Computed values

[hybrid DFT (HSE06)] AuZnGe (F-43m): elastic modulus C44 = 24.66 GPa, VRH Poisson's ratio = 0.413, longitudinal wave velocity of the polycrystalline aggregate = 3.418 km/s, polycrystalline transverse sound velocity = 1.313 km/s, Debye temperature (elastic) = 166.4 K
[DFT (r2SCAN)] copper zinc silicon sulfide (Pc), +1% uniaxial strain parallel to [100]: strain energy per atom = 0.838 meV per atom, axial stress under uniaxial loading (tensile positive) = 1.496 GPa
[DFT (LDA)] Zr2S2SeTe (P3m1): lowest optical-branch frequency at the BZ center (negative for an imaginary mode) = 30.17 cm-1
[DFT-PBEsol] Al3As2P (P3m1): lowest optical-branch frequency at the BZ center (negative for an imaginary mode) = 65.46 cm-1, ⟨ε∞⟩ = 9.062, directionally averaged long-wavelength refractive index = 3.010, birefringence n∥ − n⊥ relative to the optic axis = -0.002
[hybrid DFT (HSE06)] Fe2NiPd (Cmmm): cell volume per atom = 13 Å3/atom
[GFN1-xTB (tight binding)] Rh7Ga (Fm-3m), +2.4% uniaxial strain parallel to [001]: lowest optical-branch frequency at the BZ center (negative for an imaginary mode) = 102.7 cm-1
[hybrid DFT (HSE06)] Fr2CdH4 (I4/mmm), +5.4% shear strain between [001] and [110]: calculated Eg^dir = 2.593 eV, strain energy per atom = 1.136 meV per atom, shearing stress = 0.320 GPa
[hybrid DFT (HSE06)] Nb2WTiSi4 (Pmm2): ΔHf = -0.3 eV/atom
[SevenNet-0 (machine-learned potential)] PdNiCuSn (I-4m2): elastic modulus C44 = 31.92 GPa, VRH Poisson's ratio = 0.426, longitudinal wave velocity of the polycrystalline aggregate = 4.263 km/s, polycrystalline transverse sound velocity = 1.528 km/s, Debye temperature (elastic) = 211.6 K
[SevenNet-0 (machine-learned potential)] Be2HgZnTe4 (P3m1): elastic modulus C44 = 11.50 GPa, VRH Poisson's ratio = 0.363, longitudinal wave velocity of the polycrystalline aggregate = 3.288 km/s, polycrystalline transverse sound velocity = 1.524 km/s, Debye temperature (elastic) = 169.4 K
[vdW-DF3-opt1] InBPSb (R3m), -0.5% uniaxial strain parallel to [0001]: cell volume per atom = 22 Å3/atom
[DFT (LDA)] Tl2SBr2Cl4 (I4/mmm) (remark: doubtful): hole conductivity effective mass (directional harmonic mean) = 0.836 mₑ